* gas-phase reaction Si(nBu)(OMe)3 → SiH(OMe)3 + C4H8, C4H8: 1-butene: r2SCAN-D4//PBE0-D3(BJ) (remark: not checked against measurements) heat of reaction at 298 K (ΔH, negative if exothermic) 130.8 kJ mol⁻¹